Simulation summary

anion dissociation (Si2H5⁻ → SiH3SiH⁻ + H, gas phase) | ωB97M-V//ωB97X-D3(BJ) (remark: not checked against measurements) | E_diss at 0 K 3.27 eV
dication [MoO(H2O)5]²⁺ in water, distorted octahedral coordination, spin singlet | B3LYP-D4/C-PCM with no outer waters | d(Mo–O_oxo) 1.669 Å | minimum Mo–O(H2O) bond distance 2.109 Å | length of the longest molybdenum–water bond 2.362 Å